Q: What does transition-state theory on HSE06-D3(BJ)//r²SCAN+rVV10 give for the reaction [C8H17O3P]H* + Hf(NMe2)4 → [C8H17O3P]Hf(NMe2)3* + HNMe2 (Hf(NMe2)4 = tetrakis(dimethylamido)hafnium) at a full inhibitor layer of octylphosphonic acid (bound by OctPO3H2 + OH* → PC8H18O3* + H2O; 4.1 per nm²), less one molecule per cell, on non-crystalline SiO2 with 4.1 surface OH groups per square nanometer (A = 1.45 nm², P = 10 Pa) (remark: not checked against measurements; a higher saddle may lie on the way; an unconfirmed saddle; one patch of a glass that a learned potential made; the reference layer relaxed to a lower form; the slab has a lower form; with estimated vibrations)?
A: The k_B T² d ln k/dT for the reaction from the adsorbed state at 250 °C is 0.45 eV, the log10 k_fwd (k_fwd in s⁻¹, adsorbed reactant) at 250 °C is 7.9, the log10 of the reverse rate constant in s⁻¹ at 250 °C is 3.1 and the log10 of the reaction probability at 250 °C is -4.4.

Task: estimate the transition-state theory on optB88-vdW//r²SCAN+rVV10 result for the reaction Ru(dmbd)(CO)3 → Ru(dmbd)(CO)2* + CO (Ru(dmbd)(CO)3 = tricarbonyl(2,3-dimethylbutadiene)ruthenium) on hydroxylated monoclinic HfO2(-111) slab with a terminal OH density of 2.3 nm⁻² and a bridging OH density of 2.3 nm⁻² (A = 1.31 nm², P = 10 Pa) (remark: r2SCAN+rVV10 missed its lab check on sticking probabilities; with estimated vibrations).
Answer: k_B T² d ln k/dT for the reaction from the adsorbed state at 250 °C 1.42 eV, log10 k_fwd (k_fwd in s⁻¹, adsorbed reactant) at 250 °C -0.1, log10 of the reverse rate constant in s⁻¹ at 250 °C 5.0 and log10 of the reaction probability at 250 °C -9.6

Q: What does transition-state theory on r²SCAN+rVV10 give for the reaction Ru(acac)2(CO)2 → Ru(acac)2(CO)* + CO* (Ru(acac)2(CO)2 = bis(acetylacetonato)dicarbonylruthenium) at a full inhibitor layer of bis(dimethylamino)dimethylsilane (bound by SiMe2(NMe2)2 → SiC6H17N2* + ½ H2; 1.9 per nm²), less one molecule per cell, on pristine Ru(0001) (A = 1.57 nm², P = 10 Pa) (remark: not checked against measurements; with estimated vibrations)?
A: The k_B T² d ln k/dT for the reaction from the adsorbed state at 250 °C is 0.13 eV, the log10 of the frequency factor for reaction of the adsorbed molecule in s⁻¹ at 250 °C is 13.1, the log10 k_fwd (k_fwd in s⁻¹, adsorbed reactant) at 250 °C is 11.8, the log10 of the reverse rate constant in s⁻¹ at 250 °C is 7.9 and the lg(r_f / s⁻¹) per site, reverse reaction excluded, T = 250 °C is 4.1.

Q: What does transition-state theory on r²SCAN+rVV10 give for the reaction [C2H5S]* + Mo(CO)6 → [C2H5S]Mo(CO)5* + CO at a full inhibitor layer of ethanethiol (bound by EtSH → C2H5S* + ½ H2; 5.0 per nm²) on bare TiN(100) slab (A = 1.78 nm², P = 10 Pa) (remark: not checked against measurements; an unconfirmed saddle; its electronic state is in doubt; other bonds change too; with estimated vibrations)?
A: The k_B T² d ln k/dT for the reaction from the adsorbed state at 250 °C is 1.43 eV, the log10 of the frequency factor for reaction of the adsorbed molecule in s⁻¹ at 250 °C is 10.6 and the log10 k_fwd (k_fwd in s⁻¹, adsorbed reactant) at 250 °C is -3.2.

Task: estimate the transition-state theory on optB88-vdW//r²SCAN+rVV10 result for the reaction WF6 → WF5* + F* at a full inhibitor layer of butanethiol (bound by BuSH → C4H9S* + ½ H2; 6.1 per nm²) on pristine W(110) (A = 1.48 nm², P = 10 Pa) (remark: not checked against measurements; from a constrained structure, not a true saddle; its electronic state is in doubt; the adsorbed precursor is ionized, so this holds only at about one per cell; the inhibitors move aside, over an unknown barrier; the top may be a constrained point on the way into the layer; with estimated vibrations).
Answer: k_B T² d ln k/dT for the reaction from the adsorbed state at 400 °C 3.24 eV and log10 k_fwd (k_fwd in s⁻¹, adsorbed reactant) at 400 °C -12.1

Q: What does transition-state theory on optB88-vdW//r²SCAN+rVV10 give for the reaction [C2H3O2]* + HfCpCl3 → Cl* + [C2H3O2]Hf(C5H5)Cl2* (HfCpCl3 = trichloro(cyclopentadienyl)hafnium) at a full inhibitor layer of acetic acid (bound by AcOH → C2H3O2* + ½ H2; 6.7 per nm²) on pristine Cu(111) (A = 1.48 nm², P = 10 Pa) (remark: not checked against measurements; with estimated vibrations)?
A: The k_B T² d ln k/dT for the reaction from the adsorbed state at 250 °C is 1.01 eV, the log10 k_fwd (k_fwd in s⁻¹, adsorbed reactant) at 250 °C is 3.0, the log10 of the reverse rate constant in s⁻¹ at 250 °C is -0.6 and the lg(r_f / s⁻¹) per site, reverse reaction excluded, T = 250 °C is -6.5.